[r²SCAN+rVV10] polar orthorhombic (Pca21) ZrO2 with Ce on 6.25% of the cation sites, (111) film, -3% biaxial strain, Zr30Ce2O64 SQS cell, single domain, axis 1 = long axis, axis 3 ∥ P (fluorite reference): clamped-ion piezoelectric constant e33 = 0.67 C/m², internal-strain part of the piezoelectric constant e33 = -3.62 C/m², clamped-ion elastic constant C33 = 452 GPa
[LAK] V_O defect in a stack of m-ZrO2(010) sandwiched between TiN(001) electrodes, with added O at an areal density of 5.5 nm⁻², interface 2, m-ZrO2 side, 6.7 Å from the electrode's surface plane, site bonded to 3 Zr, 9.2×10¹³ /cm² (remark: one site in one model): charge state at the electrode's Fermi level = 2 e, number of Bader electrons that the electrode gains from the defect = 0.75
[RPBE//r²SCAN+rVV10] 5-fold site of α-AlF3(01-12), reaction Al* + 3 F* + 2 HBr(g) → Al vacancy + AlFBr2(g) + 2 HF(g) at a top Al atom (originally bonded to 5 F), periodic surface cell, 1.92 nm² in area (remark: r2SCAN+rVV10 missed its lab check on which materials etch): overall reaction energy per atom removed = 3.63 eV
[r²SCAN-D4//ωB97X-D3(BJ)] gas-phase protolysis Ir(EtCp)(cod) + N2H4 → Ir(NH2NH)(cod) + EtCpH, EtCpH: 1-ethylcyclopentadiene, cod: 1,5-cyclooctadiene (remark: the same calculation in ωB97M-V missed its lab check on transition metals' reaction enthalpies): reaction enthalpy at 298 K = 128.5 kJ/mol
[B2GP-PLYP-D3(BJ)//ωB97X-D3(BJ)] gaseous Ni(CO)3(NMe3), name: tricarbonyl(trimethylamine)nickel (remark: not checked against measurements; spin-contaminated): adiabatic electron affinity (the anion is in loosely held pieces) = -0.20 eV, anion vertical detachment energy (the anion is in loosely held pieces) = 1.04 eV
[rev-vdW-DF2] reaction cyclo[CH(SiH)CHCHCHCH]* → (Cp)* + SiH* on Co/Si-terminated CoSi(100) (remark: not checked against measurements): reaction energy (each species adsorbed separately) = 0.38 eV
[LAK on r²SCAN geometries] amorphous InGaO_x (In/Ga = 1/2), In atom (neighbours O at 2.15, 2.15, 2.16, 2.20, 2.21 and 2.63 Å; nearest metal Ga at 3.13 Å; 4.08 Å from the defect) at an O vacancy holding one H (charge 0; as H on metal; the missing O was bonded to 2 In and 1 Ga; nearest metals Ga at 1.6 Å, In at 2.2 Å, In at 2.7 Å, Ga at 3.1 Å and Ga at 3.4 Å) (remark: not checked against measurements; a learned potential made the glass; the isotropic part lacks core polarization; this form is never the stable one in HSE06): isotropic ¹¹⁵In hyperfine coupling = 81.0 MHz, principal ¹¹⁵In hyperfine value (smallest in size) = 77.0 MHz, principal ¹¹⁵In hyperfine value (middle in size) = 79.0 MHz, principal ¹¹⁵In hyperfine value (largest in size) = 87.0 MHz
[transition-state theory on optB88-vdW//r²SCAN+rVV10 (no better than guessing on published processes)] clean Ru(0001) versus hydroxylated monoclinic ZrO2(-111) with bridging OH at 4.5 per nm², initial uptake of bis(ethylcyclopentadienyl)ruthenium after the inhibitor bis(dimethylamino)dimethylsilane (100 Pa; a full layer wherever it stays), under 10 Pa of precursor (remark: r2SCAN+rVV10 missed its lab check on sticking probabilities; first steps on ideal surfaces, not a film's selectivity; this approach missed its lab check on selectivity; uptake on Ru(0001) is rough; uptake on ZrO2 may be too low): log10 of the uptake rate on Ru(0001) over that on ZrO2 (150 °C) = 60.8, log10 of the uptake rate on Ru(0001) over that on ZrO2 (250 °C) = 49.2
[r²SCAN on rescaled PBEsol geometries] Co (P63/mmc), free-standing 0.43 nm diameter [10-10] nanowire, 6 atoms per repeat (remark: a lower magnetic state may have been missed): density of states at the Fermi level = 0.273 states/(eV atom)
[ωB97X-D3(BJ)] gaseous Al(vinyl)Cl2⁻, doublet, anion of: dichloro(vinyl)aluminium: Al-C distance (center to ligand) = 1.984 Å, Al-Cl distance (center to ligand) = 2.209 Å, C-Al-Cl angle = 108 degrees, Cl-Al-Cl angle = 108 degrees
[transition-state theory on rev-vdW-DF2//r²SCAN+rVV10] clean Ru(0001), reaction [C4H10O3P]H* + Ru(EtCp)(dmpd) → [C4H10O3P]Ru(EtCp)* + Hdmpd (Ru(EtCp)(dmpd) = (2,4-dimethylpentadienyl)(ethylcyclopentadienyl)ruthenium) at a full inhibitor layer of butylphosphonic acid (bound by BuPO3H2 → PC4H10O3* + ½ H2; 5.7 per nm²), 1.57 nm² surface unit cell, gas-phase pressure of 10 Pa (remark: not checked against measurements; from a constrained structure, not a true saddle; the reference layer relaxed to a lower form; with estimated vibrations): Arrhenius activation energy of the reaction from the adsorbed state (250 °C) = 7.09 eV, log10 of the rate constant of the reaction from the adsorbed state in s⁻¹ (250 °C) = -54.3, log10 of the reaction probability per collision (250 °C) = -69.1
[harmonic transition-state theory on r²SCAN+rVV10//rev-vdW-DF2] reaction EtCpH* → (EtCp)* + H* on Ni-terminated δ-Ni2Si(100) (axes b < a < c), EtCpH: 1-ethylcyclopentadiene (remark: the same calculation in rev-vdW-DF2 missed its lab check on barriers): log10 of the forward rate constant in s⁻¹ (200 °C) = 6.5, log10 of the forward rate constant in s⁻¹ (300 °C) = 7.7, log10 of the forward rate constant in s⁻¹ (400 °C) = 8.6, log10 of the backward rate constant in s⁻¹ (300 °C, per site at unit coverages) = 7.9, log10 of the reaction probability per collision from the gas (300 °C) = 0.0
[rev-vdW-DF2] reaction Cu(hfac)(vtms)* + O* → Cu(CF3C(O)CC(CF3)O)(vtms)* + OH* on Cu(111), hfac: hexafluoroacetylacetonate, vtms: vinyltrimethylsilane, SiC5H12: C-H distance in the transition state (breaking bond) = 1.81 Å, H-O distance in the transition state (forming bond) = 1.05 Å, magnitude of the transition state's imaginary frequency (rigid slab) = 43 cm-1, net Bader charge on the adsorbate in the transition state = -1.24 e, zero-point correction to the forward barrier = -0.13 eV
[LAK on r²SCAN geometries] In-Ga-Zn oxide (amorphous, 3:2:1 metal atomic ratio), In atom (bonded to 4 O; to 5 O without the defect; 2.56 Å from the defect) at an O vacancy holding one H (charge +1; as H on metal; the missing O was bonded to 3 In and 1 Ga; nearest metals Ga at 2.1 Å, In at 2.2 Å, In at 2.3 Å, In at 2.6 Å and Zn at 3.6 Å) (remark: such values missed their lab check, which had only other elements; a learned potential made the glass): quadrupole coupling C_Q of ¹¹⁵In = 290 MHz
[TASK] a Si dangling bond (backed by three Si) near the interface of SiO2 on Si(001) (model 3), 0.9 Å into the Si from interface 2 (remark: one site in one model; the same calculation in HSE06 failed its lab check): transition level above valence band of Si (0/-1) = 0.77 eV
[r²SCAN+rVV10] Zn grown pseudomorphically on monolayer MoS2, 1 ML film: work function = 4.06 eV, shortest distance from the first layer to substrate S = 2.62 Å, Bader charge per atom of the first layer = 0.11 e, magnitude of the top layer's Hirshfeld spin moment per atom = 0.00 μB
[PBE0-D3(BJ)] the gas-phase reaction PEt3 → PEt2 + Et: bond dissociation enthalpy at 298 K = 285.0 kJ/mol, reaction entropy at 298 K and 1 bar = 199 J/(mol K)
[r2SCAN] In-Ga-Zn oxide (amorphous, 2:1:3 metal atomic ratio), Zn atom (bonded to 4 O; 3.36 Å from the defect) at interstitial H (charge -1; as H on metal; nearest metals In at 1.7 Å, Ga at 2.6 Å, Zn at 2.7 Å, Ga at 2.8 Å and Zn at 3.1 Å) (remark: such values missed their lab check; a learned potential made the glass; usually not the lowest form at this charge; includes a lasting rearrangement of the glass; the sign means little, as η is near 1): quadrupole coupling C_Q of ⁶⁷Zn = -21.6 MHz, field-gradient asymmetry η = 0.95
[transition-state theory on r²SCAN+rVV10] hydrogen-passivated Si0.5Ge0.5(100)-(2×1) surface with a single H on every dimer atom, reaction Ge2H6 → GeH2(GeH3)* + H* (opening one of the surface's Si-Ge bonds), 1.22 nm² surface unit cell, gas-phase pressure of 10 Pa (remark: this method missed its lab check on sticking probabilities; one random arrangement of the alloy; with estimated vibrations): Arrhenius activation energy of the reaction from the adsorbed state (250 °C) = 2.00 eV, log10 of the prefactor of the reaction from the adsorbed state in s⁻¹ (250 °C) = 12.8, log10 of the rate constant of the reaction from the adsorbed state in s⁻¹ (250 °C) = -6.4, log10 of the reverse rate constant in s⁻¹ (250 °C) = -8.1, log10 of the reaction probability per collision (250 °C) = -19.7
[optB88-vdW//rev-vdW-DF2] CH3CHC adsorbed on Si-terminated ZrSi2(021) (axes c < a < b) (remark: the same calculation in rev-vdW-DF2 missed its lab check): formation energy (against CH4(g) and H2(g)) = 2.57 eV
[LC-ωPBE-D3(BJ)/SMD//B3LYP-D4] rupture of the Si–N linkage upon OH⁻ attack on Si(NH2)2F–NHSiH3 (a molecular model of silicon nitride) in aqueous media, plus 2 explicit H2O, etchant conc. 1 M, proceeding associatively (remark: this method missed its lab check; the change with temperature is unreliable; ωB97M-V's Si-N barriers are far below those from measured etch rates): log10 of the Eyring rate per bond in s⁻¹ (80 °C, 1 mol/L of etchant) = 2.9
[r2SCAN] cubic Y2O3 (Ia-3, no. 206), vanadium incorporated on the yttrium sublattice, at the 24d position, 6 × O at ⟨d⟩ = 2.28 Å: distance from the V atom to its nearest neighbour, O (charge +2) = 1.78 Å, displacement of the V atom from the lattice site (charge +2) = 0.20 Å, distance from the V atom to its nearest neighbour, O (charge -1) = 2.19 Å, displacement of the V atom from the lattice site (charge -1) = 0.08 Å
[ωB97M-V/SMD//B3LYP-D4] Ti–N bond scission in Ti(OH)3-NHTi(OH)3 (oxidized Ti nitride surface cluster) by aqueous H2O2 with retention of the O–O bond, 3 additional explicit waters, etchant concentration 1 mol/L, via initial coordination of the entering group to the metal (remark: this method missed its lab check; the change with temperature is unreliable; the metal has fewer neighbors than in many solids, so may react far more easily than its film; the metal may hold too few waters; ωB97M-V's barriers on metals are below measured ones; forms with a further bridge, which can be much lower, were left out): Gibbs energy barrier at 80 °C (largest rise from the reactants or any minimum reached first) = 49.7 kJ/mol, log10 of the Eyring rate per bond in s⁻¹ (80 °C, 1 mol/L of etchant) = 5.5
[harmonic transition-state theory on r²SCAN+rVV10//rev-vdW-DF2] reaction Ru(Me-amd)2(CO)2* + H* → Ru(Me-amd)(CO)2* + HMe-amd* on Ru/Si-terminated CsCl-type RuSi(110), HMe-amd: N,N'-dimethylacetamidine, Me-amd: N,N'-dimethylacetamidinate (remark: the same calculation in rev-vdW-DF2 missed its lab check on barriers; the saddle is only one stage's, and another may be higher; DFT didn't follow the whole path): log10 of the forward rate constant in s⁻¹ (200 °C, per site at unit coverages) = 6.9, log10 of the forward rate constant in s⁻¹ (300 °C, per site at unit coverages) = 7.7, log10 of the forward rate constant in s⁻¹ (400 °C, per site at unit coverages) = 8.4, log10 of the backward rate constant in s⁻¹ (300 °C, per site at unit coverages) = -12.3